{"compound": "the reaction Ru(dmbd)(CO)3* → Ru(CH3C(CH)C(CH2)CH3)(CO)3* + H* on Ru(0001) precovered with 7.5 NH per nm²", "system": "1.59 nm² cell, dmbd: 2,3-dimethylbutadiene", "method": "harmonic transition-state theory on r2SCAN+rVV10//rev-vdW-DF2", "remark": "the same calculation in rev-vdW-DF2 missed its lab check on clean surfaces' barriers; may be too fast, as any rise to the separated fragments isn't counted", "log10 of the forward rate constant in s⁻¹ (200 °C)": 3.0, "log10 of the forward rate constant in s⁻¹ (300 °C)": 5.0, "log10 of the forward rate constant in s⁻¹ (400 °C)": 6.3, "log10 of the reaction probability per collision from the gas (300 °C, if the layer doesn't block it)": 0.0}
{"compound": "wurtzite GaN, 180° DW, (21-30) wall plane, V_N at the wall", "system": "IDB* structure, kink-kink separation 2.5 cells, kink-mediated wall motion using the existing kinks, defect charge state q = +1, areal density 1/(87 Å²) on the wall", "method": "r2SCAN on r2SCAN+rVV10 geometries", "remark": "not checked against measurements; uncorrected for its images' field, which can attract the wall", "barrier for the wall to step through the defect (easier direction) [eV]": 0.729, "barrier for the wall to step through the defect (harder direction) [eV]": 0.729, "highest overall climb for the wall to pass the defect (easier direction) [eV]": 1.437, "highest overall climb for the wall to pass the defect (harder direction) [eV]": 1.437}
{"compound": "a 4-atom Cu cluster on 4H-SiC(0001), with one H on each top Si atom", "system": "lowest form found, unreacted with the surface", "method": "r2SCAN+rVV10", "remark": "this method missed its lab check; rests on an intact structure that is metastable against reacting with the surface", "binding energy per atom against isolated adatoms (positive if bound) [eV]": 1.33, "energy to detach one atom as an isolated adatom [eV]": 1.86, "energy per atom relative to the bulk metal [eV]": 2.06, "binding energy per atom against free atoms (positive if bound) [eV]": 2.07, "energy to split into adsorbed clusters of 2 and 2 atoms [eV]": 1.70}
{"compound": "clean NiAl(110)", "system": "surface Al atom (bonded to 6 Ni and 2 Al, and to N of the adsorbate; 0.2 Å above the adsorbate-free surface's top heavy atom) beside intact adsorbed NH3, θ = 1.08 nm⁻²", "method": "RPBE ΔSCF on r2SCAN+rVV10 geometries", "remark": "its lab check passed, but had no case like this", "core-level Al 2p3/2 binding-energy shift (relative to the substrate's own line) [eV]": 0.36}